formula; symmetry; system; functional; remark; result
cubic Ag; Fm-3m; Zr substituting for Ag at the (111) coherent twin boundary; r2SCAN (VASP); not checked against measurements; "segregation energy (on the site nearest the fault plane, negative if bound) 0.030 eV; segregation energy (on the lowest site near the fault, negative if bound) -0.003 eV"
monoclinic HfO2; P21/c; In on Hf's site next to La on Hf's site, charge -1, spin 1/2, about C1 symmetry, nucleus: In with 6 O at 2.08 to 2.26 Å, part of the defect, 2.69 Å from the atom with the most spin; r2SCAN on HSE06 geometries; "this charge is never the stable one; the isotropic part lacks core polarization"; "isotropic ¹¹⁵In hyperfine coupling a -68.2 MHz; axial ¹¹⁵In hyperfine coupling b (A∥ = a + 2b) -1.70 MHz"
tetragonal Ta; P42/mnm; substitutional palladium dopant, the lowest of the inequivalent sites; optB86b-vdW on r2SCAN geometries; not checked against measurements; solution energy (against bulk Pd) -0.88 eV
3C-SiC; F-43m; vacancy on the carbon sublattice, net spin 0 μB at charge +2 and 1 μB at charge +1; DD-r2SCAN; "from an extrapolated curve; such barriers missed their lab check, and real ones can be far lower"; classical capture barrier from the configuration-coordinate curves (electron capture at charge +2) 0.03 eV
interstitial C at an asymmetric Σ75 (3 -4 0)/(2 -11 10) GB in fcc Ir, 52.2°; -; site ranked 145 of 160 from the most stable by a learned potential, 0.9 solute atoms per nm²; r²SCAN; it moved off that site as it relaxed; "shortest C-Ir distance 1.96 Å; Bader charge of the C solute -0.52 e; Voronoi volume of the C solute 10.8 Å³"
Au(111) (clean surface); -; ordered monolayer of the sulfonic acid C10H5F17O3S (R-SO3H → RSO3* + ½ H2, R = 1H,1H,2H,2H-perfluorodecyl), 3.43 molecules per nm², 1 per cell; rev-vdW-DF2; "this kind of calculation missed its lab check; such tilts were far too large; without the herringbone reconstruction"; tilt of the tails from the surface normal 35 degrees
amorphous indium zinc oxide with an atomic In:Zn ratio of 1:5; -; "O atom (neighbours Zn at 1.89 Å (which has 3 O), Zn at 1.98 Å (4 O), Zn at 2.13 Å (4 O), Zn at 2.15 Å (4 O); 1.61 Å from the defect) at an O vacancy (charge +2; the missing O was bonded to 4 Zn; nearest metals Zn at 1.9 Å, Zn at 1.9 Å, Zn at 2.1 Å, Zn at 2.3 Å and Zn at 3.4 Å)"; r²SCAN; "not checked against measurements; a learned potential made the glass; includes a lasting rearrangement of the glass; without the cell's charged background, about 0.2 eV higher per unit of positive charge; with the core hole its sign may differ"; "initial-state O 1s binding-energy shift (relative to its element's mean in the defect-free film) 0.80 eV; initial-state O 1s binding-energy shift (relative to the same atom without the defect) 0.67 eV"
zincite (ZnO); -; complex formed by nitrogen at the oxygen position and tin at the zinc position, in its lowest form at each charge; DD-r2SCAN; not checked against measurements; "lowest principal value of the elastic dipole (positive if it expands the crystal) (charge +1, Fermi level at the valence band top) 7.9 eV; middle principal value of the elastic dipole (positive if it expands the crystal) (charge +1, Fermi level at the valence band top) 9.5 eV; highest principal value of the elastic dipole (positive if it expands the crystal) (charge +1, Fermi level at the valence band top) 9.8 eV"
IrCl(CO)3 + CH3CH2I → Ir(C2H5)ClI(CO)3 (gas phase, oxidative addition); -; -; ωB97M-V//ωB97X-D3(BJ); "this method missed its lab check on activation energies; backside and radical paths weren't searched"; activation enthalpy at 298 K (from separated reactants, singlet path) 144.0 kJ/mol
hydroxylated (101) surface of α-cristobalite SiO2, 4.9 OH nm⁻², all single silanols; -; "reaction O-AlMeCl* + H2O + H2O → O-AlCl(OH)* + CH4 + H2O (co-reactant's ligand exchange; following O-H* + AlMe2Cl → O-AlMeCl* + CH4; the grafted Al is bonded to one O and one OH of the surface), 1.63 nm² cell"; rev-vdW-DF2//r2SCAN+rVV10; "r2SCAN+rVV10 missed its lab check on barriers; the path ends above the lowest product, and the step's own rise may be far lower"; overall barrier (largest rise from any state to a later one, desorption included) 1.61 eV
amorphous indium zinc oxide with an atomic In:Zn ratio of 2:1; -; Zn atom (bonded to 5 O at 2.02 to 2.24 Å), defect-free, quenched sample 8; LAK on r2SCAN geometries; "such values missed their lab check; a learned potential made the glass"; quadrupole coupling C_Q of ⁶⁷Zn -14.8 MHz
H-terminated Si(100)-(2×1) with one H per dimer atom; -; reaction Si-H* + AlEt3 → Si-Et* + AlHEt2 (ligand's swap with surface hydrogen), 1.18 nm² cell; r2SCAN+rVV10; -; "change in the cell's outward dipole (at the transition state, from the surface before the step) 0.12 e Å; Hirshfeld charge of the reacting Si atom (at the transition state) 0.13 e; Hirshfeld charge of the reacting H atom (at the transition state) -0.09 e; Hirshfeld charge of the reacting Al atom (at the transition state) 0.38 e; Hirshfeld charge of the reacting C atom (at the transition state) -0.15 e; change in the cell's outward dipole (after the step, with any gaseous product gone, from the surface before the step) 0.13 e Å"
polar orthorhombic (Pca21) HfO2 with Mg on 6.25% of the cation sites and compensating vacancies on 3.12% of the O sites; -; (111) film at -2% biaxial strain, one quasi-random Hf30Mg2O62 cell, uniform polarization reversal through the tetragonal structure; GGA-PBEsol; "the same calculation in r2SCAN+rVV10 missed its lab check; the tetragonal structure is distorted; real films switch at far lower fields"; "intrinsic coercive field from the path's steepest slope (forward) 11.6 MV/cm; intrinsic coercive field from the path's steepest slope (backward) 9.4 MV/cm"
all-amorphous Al2O3-on-SiO2 stack; -; "O atom (bonded to 2 Si at 1.62 Å with an angle of 125°; 2.6 Å from the defect's centre; 1.3 Å into the amorphous SiO2 from the interface) at interstitial H (charge -1; 3.8 Å into the amorphous SiO2 from the interface) in a stack"; HSE06 ΔSCF; "atoms' shifts narrowly missed their lab check; one small model of the interface; atoms move off their sites"; core-level O 1s binding-energy shift (relative to the same atom without the defect) -1.05 eV
H/Ge(110) at a coverage of one H on every top-layer Ge atom; -; etch step (*Ge)(*GeH)2GeBr + HBr(g) → (*Ge)(*GeH)GeBr2 + *GeH2 (HBr breaking the Ge-Ge chain bond), 1.36 nm² cell; HSE06-D3(BJ)//r2SCAN+rVV10; not checked against measurements; "adsorption energy before reaction (negative if bound) -0.30 eV; reaction energy (from the separated reactants to the product) 1.04 eV"
wurtzite AlN; -; complex formed by beryllium at the aluminum position and scandium at the aluminum position, charge +1, spin 1, about C1 symmetry, nucleus: Sc with 4 N at 2.02 to 2.14 Å, part of the defect, 3.77 Å from the atom with the most spin; HSE; transition-metal guests' couplings missed their lab check; "principal ⁴⁵Sc hyperfine value (smallest in size) 22.8 MHz; principal ⁴⁵Sc hyperfine value (middle in size) 23.7 MHz; principal ⁴⁵Sc hyperfine value (largest in size) 64.2 MHz; core-polarization part of the isotropic ⁴⁵Sc hyperfine coupling -4.34 MHz"
the reaction O2* → 2 O* on Rh(211) precovered with 5.6 Cl per nm²; -; 1.07 nm² cell; harmonic transition-state theory on r2SCAN+rVV10//rev-vdW-DF2; "the same calculation in rev-vdW-DF2 missed its lab check on clean surfaces' barriers; the saddle is mainly another motion than the bond's breaking; the slab's lower magnetic state isn't used"; log10 of the backward rate constant in s⁻¹ (300 °C, per site at unit coverages) -5.3
the gas-phase ligand exchange Ru(EtCp)(dmpd) + AlCl3 → Ru(EtCp)Cl + Al(dmpd)Cl2; -; dmpd: 2,4-dimethylpentadienyl; ωB97M-V//ωB97X-D3(BJ); not checked against measurements; "reaction enthalpy at 298 K 169.8 kJ/mol; Gibbs energy of reaction at 100 °C and 1 bar 151.1 kJ/mol; Gibbs energy of reaction at 200 °C and 1 bar 147.3 kJ/mol; Gibbs energy of reaction at 300 °C and 1 bar 143.7 kJ/mol; Gibbs energy of reaction at 400 °C and 1 bar 140.3 kJ/mol"
otherwise bare (001) surface of tetragonal β-Mo2N-type W2N with adsorbed CF2; -; coverage 0.68 per nm², intact; rev-vdW-DF2; "the surface is metastable, as it has a lower form; at best metastable, as a reacted form is lower in r2SCAN+rVV10"; shortest bond from adsorbate C to surface W 2.05 Å
diamond (C); -; complex formed by a substitutional oxygen dopant and a substitutional tin dopant, charge -1, spin 1/2, about C1 symmetry, nucleus: Sn with 1 O at 1.84 Å and 7 C at 1.92 to 2.56 Å, part of the defect, 2.52 Å from the atom with the most spin; DD-PBE0 on HSE06 geometries; -; net spin on the atom (in its Voronoi cell) 0.005 electrons
gaseous TiCl4(PMe3); -; name: tetrachloro(trimethylphosphine)titanium; G0W0@ωB97X-D3(BJ)//ωB97X-D3(BJ); not checked against measurements; "binding energy of occupied level 7 (counted from the highest, with levels of like energy grouped) 12.9 eV; binding energy of occupied level 8 (counted from the highest, with levels of like energy grouped) 13.4 eV; binding energy of occupied level 9 (counted from the highest, with levels of like energy grouped) 14.5 eV; binding energy of occupied level 10 (counted from the highest, with levels of like energy grouped) 15.0 eV; binding energy of occupied level 11 (counted from the highest, with levels of like energy grouped) 15.7 eV; binding energy of occupied level 12 (counted from the highest, with levels of like energy grouped) 16.1 eV"
*Mo(NH)(PF3)3 → *Mo(NH)(PF3)2 + *PF3 on β-Mo2N(001) (Mo/N-terminated); -; -; RPBE//rev-vdW-DF2; this method puts whole depositions too far uphill; reaction energy (each species adsorbed separately) 0.10 eV
cubic Mo3Si; Pm-3n; free-standing (100) slab, 0.92 nm thick,, 7 atomic layers, both faces Mo/Si-terminated, 300 K, current along the more conductive in-plane <100> axis; PBEsol on rescaled r2SCAN geometries; not checked against measurements; "ballistic conductance per width (Fermi level shifted by -0.2 eV) 6.88 G₀/nm; ballistic conductance per width (Fermi level shifted by -0.1 eV) 8.03 G₀/nm; ballistic conductance per width (Fermi level shifted by +0.1 eV) 8.71 G₀/nm; ballistic conductance per width (Fermi level shifted by +0.2 eV) 8.41 G₀/nm"
SiHI2 on Si-terminated MnP-type RhSi(011) (cell axes b < a < c) pre-covered with 10.1 F/nm²; -; 1.58 nm² cell; optB88-vdW//rev-vdW-DF2; "the same calculation in rev-vdW-DF2 missed its lab check on clean surfaces; the surface itself rearranges; the layer rearranges into a lower form than its reference; the layer has a lower arrangement that the search missed; may include a further rebuilding of the surface"; formation energy (against HI(g), SiH4(g) and H2(g)) -3.36 eV
Ti; P63/mmc; Cd on Ti's site at the I2 stacking fault on (0001); r²SCAN; this method probably overstates the magnetism; "distance from Cd to its nearest atom (on the site nearest the fault plane) 2.95 Å; distance from Cd to its nearest atom (far from the fault) 2.916 Å; relaxation volume (far from the fault) 2.4 Å³"
V_O–NH complex near the o-HfO2(100)/a-SiO2 interface; -; 0.3 Å into the orthorhombic HfO2 from interface 1; TASK; "one site in one model; a metastable level in HSE06; a nearby site is lower; a lower state of another sort isn't counted; includes a wider rearrangement of the stack; its depth differs with its charge; the same calculation in HSE06 missed its lab check"; transition level above valence band of orthorhombic HfO2 (+2/+1) 0.80 eV
HfO2/SiO2/(110) Si heterostructure; -; "O atom (bonded to 1 H at 0.97 Å and 2 Hf at 2.15 to 2.26 Å; bonded to the added H; 4.7 Å into the amorphous HfO2 from the SiO2/HfO2 interface nearest the channel's lower face) at interstitial H (charge +1; 5.2 Å into the amorphous HfO2 from the SiO2/HfO2 interface nearest the channel's lower face) in a stack"; HSE06 ΔSCF; "atoms' shifts narrowly missed their lab check; one small model of the interface; includes a wider rearrangement of the stack; includes this model's interface dipole"; core-level O 1s binding-energy shift (relative to the mean line inside the amorphous SiO2 on the channel's upper face without the defect) -0.14 eV
rock salt Zn0.67Mg0.33O with La on 4.17% of the cation sites and compensating vacancies on 2.08% of the cation sites; -; stress-free, one quasi-random Zn29Mg16La2O48 cell; r2SCAN+rVV10; -; "mean Bader charge of Zn 1.31 e; mean Bader charge of Mg 1.75 e; mean Bader charge of La 2.02 e; mean Bader charge of O -1.46 e"
CH2CNCH* dissociation into CH2CN* and CH* on the Co/Si-terminated CoSi2(110) surface; -; -; RPBE//rev-vdW-DF2; -; activation barrier from the adsorbed reactant 1.05 eV
single Re atom adsorbed on Mo(110); -; -; GGA-PBEsol; the same calculation in r2SCAN+rVV10 missed its lab check on barriers; hopping diffusion barrier in the easiest direction 0.805 eV
NH3-assisted H2O2 oxidation of the Si–H bond in Si(SiH3)2F-H in water (Si cluster model); -; 3 further explicit waters, etchant at 1 mol/L, its parts already together, multistep oxidation; ωB97M-V/C-PCM//B3LYP-D4; "this method missed its lab check; no saddle was found, so a constrained structure stands in for it"; Gibbs energy of the first transition state relative to the separated reactants (Si-O forms and H transfer, 25 °C) 40.0 kJ/mol
P-4m2 InAlP2 doped with 1.4×10²¹ cm⁻³ Mg (12.5% of the Al sites); -; ordered alloy, periodic array of neutral dopants, at the undoped r2SCAN lattice, no spin-orbit coupling; TASK on r2SCAN geometries; the same calculation in HSE06 missed its lab check; "optical effective mass of the holes 0.712 m_e; unscreened plasma energy 1.62 eV"